With scalar-relativistic r2SCAN, we obtain for a two-atom system of uncharged Cl and Pb in free space (lowest-lying state found, rV(r)/(Z_1Z_2) in atomic units) (remark: not checked against measurements; lacks spin-orbit coupling, which matters here) a screening function φ(1 Å) of 0.00832, a screening function φ(1.1 Å) of 0.00606, a screening function φ(1.2 Å) of 0.00442, a screening function φ(1.3 Å) of 0.00319, a screening function φ(1.4 Å) of 0.00224 and a screening function φ(1.5 Å) of 0.00152. Calculations on the reaction SnCl2(g) → SnCl2* (addition to dangling bonds; the Sn atom bridges the two sites) at the two atoms of one dimer (bare Ge and bare Ge) on (2×1)-reconstructed Si(001) slab with the remaining surface sites capped by H atoms (A_cell = 2.36 nm²) with HSE06-D3(BJ)//r2SCAN+rVV10 (remark: its k-points omit Γ, so the gap may be too wide) yield a calculated thin-slab band gap including surface states before the reaction of 1.64 eV, an energy of the slab's highest occupied state with respect to vacuum prior to reaction of -5.48 eV, an energy of the slab's lowest unoccupied state relative to the vacuum level before reaction of -3.84 eV and a calculated thin-slab band gap including surface states with the products adsorbed of 2.32 eV. Calculations on the reaction O-WF5* + AlEt3 → O-WEtF4* + AlEt2F (ligand swap with a co-reactant; following O-H* + WF6 → O-WF5* + HF; the grafted W is bonded to one O of the surface) on α-cristobalite SiO2(101) with 4.9 single silanols per nm² (1.63 nm² cell) with r2SCAN+rVV10 (remark: not checked against measurements) yield a binding energy before reaction (negative if bound) of -1.27 eV, a reaction energy from separated reactants to separated products of -0.49 eV, an overall reaction energy at the best site found, separated reactants to separated products of -0.61 eV, an E(adsorbed products) − E(separated reactants), before desorption of -2.14 eV and a product desorption energy of 1.65 eV. Calculations on copper at an interstitial site (Cu_{i}) in monoclinic HfO2 (P2_1/c, No. 14) (overall spin moment 0 μB when the defect charge is +1, 1 μB when it is 0) with HSE06 (remark: one charge is never the lowest (negative U); the host also self-traps holes; such values missed their lab check) yield an emission linewidth at 0 K for hole capture by the 0 charge state of 0.54 eV. With r2SCAN+rVV10 on r2SCAN geometries, we obtain for an extra Sb atom in hydrogenated amorphous silicon carbonitride (SiCN:H) with 39% H (mean over cells' lowest sites) (remark: not checked against measurements; the glass is a bond-switching model) a charge-state transition level (+/0) referenced to the VBM of 1.03 eV and a charge-state transition level (0/−) referenced to the VBM of 2.13 eV. With r2SCAN+rVV10//rev-vdW-DF2, we obtain for the reaction Ru(chd)(CO)3* → Ru(cyclo[CH2CHCHCHCHCH])(CO)3* + H* on Ru(0001) precovered with 7.5 CO per nm² (1.59 nm² cell, chd: 1,3-cyclohexadiene) (remark: the same calculation in rev-vdW-DF2 missed its lab check on clean surfaces' barriers; the barrier may be too high, as the path starts above the reactants' lowest state; it binds differently on the clean surface; the clean surface's cell may differ in width) a TS energy shift, covered minus clean surface, gas-referenced of 1.48 eV. Calculations on diffusion of the pair of substitutional Cr and a vacancy on Al sites along the (10-14) twin boundary in corundum Al2O3 (in the -3 charge state) with GGA-PBEsol (remark: not checked against measurements; no finite-size charge correction; the two grains differ in potential) yield a ΔEm ([-12-10]) of 2.57 eV, a ΔEm ([-2021]) of 2.20 eV and a lowest-direction migration energy relative to bulk of -0.72 eV. With ωB97M-V//ωB97X-D3(BJ), we obtain for gaseous Ta(NMe2)3 (name: tris(dimethylamido)tantalum) (remark: not checked against measurements; the ion is at best metastable) an EA_ad of -0.15 eV and a VDE of the anion of 0.25 eV. Calculations on the S_Si substitutional defect at the (113) twin boundary in C54-type TiSi2 (one impurity atom per 0.72 nm², a being the shortest cell edge and c the longest) with r²SCAN (remark: not checked against measurements; the fracture surfaces are metastable) yield a Rice-Wang embrittlement energy per solute atom, signed negative for embrittlers and positive for cohesion enhancers, solute at its lowest-energy site on either fracture surface of -1.46 eV, a ΔW_sep per unit area with the solute on its preferred fracture surface, at the most stable site of -0.33 J/m^2 and an energy to transfer the solute from a substitutional site in bulk TiSi2 to its most stable site on either fracture surface of -1.77 eV. Calculations on the gas-phase dissociative electron attachment e⁻ + ZnMe(nBu) → Zn(nBu)⁻ + CH3 with CCSD(T)//ωB97X-D3(BJ) (remark: not checked against measurements) yield a thermodynamic threshold energy at 0 K of 2.33 eV. Calculations on YPd2Al (P6_3/mmc, No. 194) (after r2SCAN structural relaxation) with r2SCAN + Boltzmann transport with a constant mean free path (remark: this method missed its lab check; the mean Hall coefficient's sign depends on the scattering that is assumed; the bands' parts of the mean Hall coefficient nearly cancel, so unequal scattering could change even its sign) yield a normal Hall coefficient at 295 K (low field along a, negative for n-type conduction) of -1.14 ×10⁻¹⁰ m³/C, an initial slope dρ_H/dB of the ordinary Hall resistivity at 295 K for B ∥ c (negative if electron-like) of -0.004 ×10⁻¹⁰ m³/C and a 295 K ordinary Hall coeff. (low field, avg. over directions, − for electrons, + for holes) of -0.759 ×10⁻¹⁰ m³/C. With r²SCAN, we obtain for polar orthorhombic (Pca21) HfO2 with Ca on 3.12% of the cation sites and compensating vacancies on 1.56% of the O sites (clamped to the polar phase's (001) plane at +2% biaxial strain, in its own lowest orientation, one quasi-random Hf31CaO63 cell) (remark: not checked against measurements) a ΔE vs. polar Pca21 film of -15.9 meV per formula unit. With optB88-vdW//rev-vdW-DF2, we obtain for V3B4 (Immm, No. 71) (remark: not checked against measurements) a formation enthalpy of -0.79 eV per atom. In experiments on V3B4 (Immm), the formation enthalpy is -0.72047 eV/atom (298 K). With ωB97M-V//ωB97X-D3(BJ), we obtain for the gas-phase ion-pair formation e⁻ + GeMeBr → GeMe⁺ + Br⁻ + e⁻ (remark: not checked against measurements) a thermodynamic threshold energy at 0 K of 7.16 eV. With harmonic transition-state theory on r2SCAN+rVV10//rev-vdW-DF2, we obtain for RhCl(PF3)2* dissociation to Rh(PF3)2* + Cl* at the (111) surface of rhodium (remark: the same calculation in rev-vdW-DF2 missed its lab check on barriers; it probably has a faster way to split; the slab's lower magnetic state isn't used) a log10 kf(200 °C) in s⁻¹ of 10.8, a log10 kf(300 °C) in s⁻¹ of 11.2, a log10 kf(400 °C) in s⁻¹ of 11.5, a base-10 logarithm of the per-site reverse rate constant in s⁻¹ at 300 °C and unit coverages of 11.0 and a log10 of the fraction of gas-phase collisions with the surface that lead to reaction at 300 °C of 0.0. Calculations on an H atom (neighbours Ga at 1.52 Å (which has 4 O); nearest O at 2.35 and 2.52 Å) at an O vacancy holding one H (charge 0; as H on metal; the missing O was bonded to 3 Ga; nearest metals Ga at 1.8 Å, Ga at 1.8 Å, Ga at 2.5 Å, Ga at 3.1 Å and Ga at 3.4 Å) in amorphous form of Ga2O3 with r²SCAN (remark: a learned potential made the glass; this form is never the stable one in HSE06) yield a local s spin magnetization inside the PAW sphere of 0.008 electrons. Calculations on an O atom (bonded to H and C; O-C 1.42 Å) of gaseous ethylene glycol (free molecule) with r2SCAN ΔSCF on r2SCAN+rVV10 geometries yield an O 1s binding energy (referenced to the vacuum level, calibrated to one measured line) of 538.63 eV, an O 1s core-level shift with respect to O bound to 2 H atoms in gaseous H2O of -1.27 eV, an O 1s initial-state shift vs. O bound to 2 H in H2O(g) of -0.28 eV and an electronic relaxation part of the oxygen 1s XPS shift, referenced to O attached to 2 H in H2O vapour of -0.99 eV. With harmonic transition-state theory on r2SCAN+rVV10//rev-vdW-DF2, we obtain for the reaction cyclo[C(CH2CH3)CH2CH2CH2CH]* → cyclo[C(CH2CH3)CH2CH2CHCH]* + H* on Ir(111) (remark: the same calculation in rev-vdW-DF2 missed its lab check on barriers) a log10 kf(200 °C) in s⁻¹ of 10.1, a log10 kf(300 °C) in s⁻¹ of 10.6, a log10 kf(400 °C) in s⁻¹ of 11.0, a base-10 logarithm of the per-site reverse rate constant in s⁻¹ at 300 °C and unit coverages of 4.9 and a log10 of the fraction of gas-phase collisions with the surface that lead to reaction at 300 °C of 0.0. Calculations on the reaction Mo(NtBu)2(NMe2)2 → Mo(NtBu)(NMe2)2* + NtBu* (Mo(NtBu)2(NMe2)2 = bis(tert-butylimido)bis(dimethylamido)molybdenum) at a full inhibitor layer of (dimethylamino)trimethylsilane (bound by SiMe3(NMe2) → SiC5H14N* + ½ H2; 2.0 per nm²) on clean W(110) (1.48 nm² supercell, gas pressure 10 Pa) with transition-state theory on rev-vdW-DF2//r2SCAN+rVV10 (remark: not checked against measurements; from a constrained structure, not a true saddle; its electronic state is in doubt; the final products' energy is unknown; the inhibitors move aside, over an unknown barrier; with estimated vibrations) yield a log10 of the site-normalized net reaction rate in s⁻¹ at 150 °C, with competing channels neglected of -69.7, a log10 of the site-normalized net reaction rate in s⁻¹ at 250 °C, with competing channels neglected of -57.7 and a log10 of the site-normalized net reaction rate in s⁻¹ at 350 °C, with competing channels neglected of -49.5. With r2SCAN-D4/SMD//B3LYP-D4, we obtain for the reaction in water in which HF, acting with HCl, cleaves the Si–O bond of a Si(OSiH3)(OH)2-OSiH3 cluster used to model SiO2 (3 additional explicit water molecules, 1 M preassociated etchant, alternative associative pathway, not the lowest path found) (remark: this method missed its lab check) a ΔG‡(25 °C, largest rise from reactants or any earlier minimum) of 59.4 kJ/mol. Calculations on an O atom (bonded to 3 In and 2 Zn at 2.04 to 2.56 Å) in amorphous In-Zn-O with In:Zn = 1:3 (quenched structure 4, no defects) with LAK on r2SCAN geometries (remark: such values missed their lab check; a learned potential made the glass) yield a ¹⁷O QCC (C_Q) of 1.00 MHz. Calculations on rhodium at a substitutional site (Rh_{Ge}) in diamond-cubic Ge with r2SCAN with HSE06 band edges (remark: an unsure finite-size correction; unreliable, as a larger cell changes the relaxation energy greatly; this method missed its lab check on levels) yield an average vibrational quantum for hole capture by a center of charge -1 of 18 meV. Calculations on the reaction WOI2* → WOI* + I* on Si-terminated tetragonal WSi2(112) with RPBE//rev-vdW-DF2 (remark: this method puts whole depositions too far uphill; the surface itself rearranges) yield a ΔE_rxn (species adsorbed separately) of -0.96 eV. With r²SCAN, we obtain for Mo on Sc's site in cubic Sc2O3 (Ia-3) (on the 8a site with 6 O neighbours at a mean 2.12 Å) (remark: the spin is unsure) a number of unpaired spins in charge state +3 of 0.0, a number of unpaired spins in charge state +2 of 1, a number of unpaired spins in charge state +1 of 2, a number of unpaired spins in charge state 0 of 3, a number of unpaired spins in charge state -1 of 2 and a Mo local moment for q = +2 (PAW sphere) of 0.82 μ_B.